Calculated properties

Ga₄Se₃S in P6₃mc, hexagonal | M06-2X | computed smallest direct gap: 4.705 eV